DFT results

* CsCrAsPTe7 in P1: DFT-PBE (remark: doubtful: the run may have ended in a false, metastable or unconverged electronic or spin state) largest on-site spin moment 1.102 μB, mixing energy relative to CsCrP₂Te₇ and CsCrAs₂Te₇ in the C2 structure 22.39 meV per atom
* WSSe in R3m: PBE+D3(BJ) V/N 18.5 Å^3/atom
* tetragonal Ta₃Al₅ in P4/mmm: DFT-r2SCAN mean density of states in a window of roughly ±0.4 eV centred on E_F 0.383 states/eV per atom
* monoclinic ordered Sn₀.₂Ge₀.₈Se₀.₂Te₀.₈ in Cm, neutral Ge monovacancy (site 4 of 4), 30-atom cell, from the pure elements: DFT-r2SCAN (remark: doubtful: it includes the strain energy of another functional's geometry) formation energy E_f 0.20 eV
* ordered MoS₁.₅Se₀.₅, nanosheet: DFT (LDA) (remark: doubtful) electron affinity 4.02 eV
* ordered In₀.₅Al₀.₅Se₀.₅Te₀.₅, nanosheet: WC (remark: doubtful) electron affinity 4.38 eV
* trigonal ordered W₀.₂₅Mo₀.₇₅N in P-3m1, Bi-for-Mo substitution (site 1 of 2), 16.7% Bi: DFT-PBEsol mean density of states in a window of roughly ±0.4 eV centred on E_F 0.401 states/eV per atom
* monoclinic LuScFe₄O₈ in C2/m, neutral Lu self-interstitial, 28-atom cell: DFT-PBEsol (remark: not the ground state) largest atomic shift in the host crystal 1.267 angstrom